[r²SCAN] Sc4MgAg3 [Pmmm]: atomic volume = 20.6 Å³/atom
[r²SCAN] Lu₃Fe₇Co₂ [R-3m], (11-26) surface plane: WF = 3.72 eV